Calculated properties

At the PBEsol level, MgScZn [P4/nmm] shows a heat of formation of -0.17 eV/atom.
According to PET-OMat-S (machine-learned potential), TbPdAl5 [P4/mmm, no. 123] has a stiffness matrix element C44 of 55.87 GPa, a Poisson's ratio from the Hill-averaged bulk and shear moduli of 0.233, a vL (polycrystal) of 5.618 km/s, a transverse elastic wave velocity in the polycrystal of 3.315 km/s and a θD from elastic constants of 413.3 K.